K3AlP2 (potassium aluminum phosphide) (No. 72), +2.4% equibiaxial strain in (001) by PBEsol -> lowest zone-centre optic mode frequency (negative when imaginary) 59.18 cm-1
Tl3BiS4 (thallium bismuth sulfide) (No. 139) by r2SCAN -> lowest zone-centre optic mode frequency (negative when imaginary) -91.28 cm-1
W4S7Se (No. 8) by PET-MAD-S 1.6+D3(BJ) (machine-learned potential) -> lowest zone-centre optic mode frequency (negative when imaginary) 22.00 cm-1
Nb3CrC4 (niobium chromium carbide) (No. 221) by PBEsol -> lowest zone-centre optic mode frequency (negative when imaginary) 178.9 cm-1